DFT results

Crystal	Symmetry	Functional	Result
Zr<sub>6</sub>GeSb<sub>2</sub>	#189	DFT (r2SCAN)	d<sub>NN</sub>(Zr–Ge) 2.71 angstrom; d<sub>NN</sub>(Zr–Sb) 2.92 angstrom
calcium diselenite	#61	r2SCAN shifted to the HSE06 gap	RI at 589 nm (along a) 1.79; refractive index n<sub>b</sub> at 589 nm 1.92; RI at 589 nm (along c) 1.93
LaAu<sub>2</sub>Zn<sub>4</sub>	#136	DFT (r2SCAN)	interband contribution to ε<sub>2</sub> at 0.5 eV 104; interband contribution to ε<sub>2</sub> at 0.75 eV 69; interband contribution to ε<sub>2</sub> at 1 eV 40; interband contribution to ε<sub>2</sub> at 1.25 eV 30; interband contribution to ε<sub>2</sub> at 1.5 eV 32; interband contribution to ε<sub>2</sub> at 2 eV 22
europium dicarbide	#15	DFT (r2SCAN)	C<sub>46</sub> 32.2 GPa
Rb<sub>2</sub>YbBr<sub>4</sub>	#139	r2SCAN+rVV10	formation enthalpy -2.06 eV/atom
calcium magnesium oxide	#62	DFT (r2SCAN)	n-type DOS effective mass 0.45 m_e; effective density of states in the conduction band at 300 K 7.6e+18 cm^-3; spacing of the two lowest CBs 0.17 eV; hole mass 1.4 m_e; hole DOS effective mass 4.0 m_e; effective density of states at the valence band edge at 300 K 2e+20 cm^-3
Li<sub>6</sub>Pu<sub>2</sub>O<sub>7</sub>	#2	DFT (r2SCAN)	n-type DOS effective mass 21 m_e; effective density of states in the conduction band at 300 K 2.5e+21 cm^-3; CB1–CB2 separation within the CBM spin channel 0.25 eV; hole mass 8.6 m_e; hole DOS effective mass 9.4 m_e; effective density of states at the valence band edge at 300 K 7.2e+20 cm^-3
TiSn<sub>6</sub>F<sub>16</sub>	#15	r2SCAN+rVV10 shifted to the HSE06 gap	refractive index n<sub>b</sub> at 589 nm 1.83; index of refraction at 589 nm along a principal axis tilted 4° from a 1.84; RI at 589 nm (close to the ab-plane normal) 1.88